We ran HSE06@PBE on monoclinic LuTaO4 (lutetium orthotantalate) in P2_1, No. 4 and found that its computed band gap is 5.24 eV.
When monoclinic Sn3Ge8C in Pm, No. 6 is calculated with PBE+D3(BJ), the computed band gap is 0.00 eV.